Computed values

Crystal; Space group; Case; Method; Remark; Result
cubic Y2O3; -; Pt_{i} center; HSE06 hybrid DFT; "a further charge may be stable; a lower state may be missing; a charge may not be stable; the carriers may be the host's own; this method missed its lab check"; lowest stable charge -3 e
elementary step Al(CH3)2Cl* + IrF6* → Al(CH3)2ClF* + IrF5* on Al/Ir-terminated IrAl(110); -; -; harmonic transition-state theory on rev-vdW-DF2; "this method missed its lab check on barriers; further bonds break past the saddle"; log10 of the backward rate constant in s⁻¹ (300 °C, per site at unit coverages) -10.8
Ta(NMe2)5 adsorbed on β-Si3N4(0001) with 6.0 OH and 6.0 NH per nm²; -; coverage 0.67 × 10¹⁴ cm⁻², molecular state; rev-vdW-DF2//r2SCAN+rVV10; "not checked against measurements; the surface is metastable, as it has a lower form; at best metastable, as a reacted form is lower in r2SCAN+rVV10"; adsorption energy (negative if bound) -0.77 eV
zinc-blende InP; -; Na_{In} center, charge state -2; r2SCAN meta-GGA; -; on-site force constant of Na (in any direction) 4.4 eV/Å²
cyclo[CH2CH2CH2CHCH] adsorbed on Si-terminated NiSi2(111); -; -; rev-vdW-DF2; -; "zero-point energy change on adsorption 0.04 eV; net Bader charge on the adsorbate -1.12 e; work function change on adsorption (one adsorbate per 1.15 nm²) -0.41 eV; highest harmonic wavenumber of the adsorbate 2989 cm-1"
amorphous HfO2 with 6.7 OH per nm²; -; reaction O-H* + InMe3 → O-InMe2* + CH4 (InMe3 = trimethylindium), 1.19 nm² cell, gas at 10 Pa; transition-state theory on r2SCAN+rVV10; "not checked against measurements; one patch of a glass that a learned potential made"; "Arrhenius activation energy of desorption of the gaseous product (250 °C) 0.01 eV; log10 of the prefactor of desorption of the gaseous product in s⁻¹ (250 °C) 12.9; log10 of the rate constant of desorption of the gaseous product in s⁻¹ (250 °C) 12.8"
electron-impact fragmentation of GaH2Br gas into the cation GaH2⁺ and the atomic anion Br⁻; -; -; r2SCAN-D4//ωB97X-D3(BJ); not checked against measurements; thermochemical threshold energy at 0 K 7.81 eV
amorphous Al2O3; -; reaction Al-O + HBr → Al-Br + H-O of one molecule with one Al-O bond, lowest found in a search over such bonds; r2SCAN+rVV10; "this method missed its lab check on reaction energies; a learned potential made the glass; the search is unsure in glasses with a metal; the attacked bond doesn't fully break"; reaction energy (from the free gas and the empty glass, negative if favourable) -0.29 eV
peroxo species hosting self-trapped holes (charge state +2) in amorphous In-Ga-Zn-O (cation composition 5:1:3); -; located within a few Å of an O atom contributing to the VBM, whose bonds were originally 2.00 Å to Zn and 2.09 and 2.14 Å to In, εF at the CBM, relative to the defect-free host; HISS; "a learned potential made the glass; not checked against measurements, and a related check on crystals missed; one site in one model"; formation energy (charge +2) 3.39 eV
the gas-phase dissociation SnHI → SnH + I; -; -; CCSD(T)//ωB97X-D3(BJ); not checked against measurements; bond dissociation energy at 0 K 2.62 eV
Mn5Si3-type Zr5Si3; P63/mcm; geometry optimized at the r²SCAN level; DFT (PBEsol); -; "ballistic conductance per area (across the (0001) plane) 0.336 ×10¹⁵ S/m²; ballistic conductance per area (across the (10-10) plane) 0.241 ×10¹⁵ S/m²; ballistic conductance per area (across the (11-20) plane) 0.242 ×10¹⁵ S/m²; ballistic conductance per area (across the (10-11) plane) 0.322 ×10¹⁵ S/m²"
an O vacancy holding one H in amorphous In-Ga-Zn oxide (In:Ga:Zn = 2:3:1); -; mean over sites, Fermi level at the conduction band minimum, against ½O2 and ½H2; r2SCAN meta-GGA; "a learned potential made the glass; not checked against measurements"; formation energy (charge +1) 3.24 eV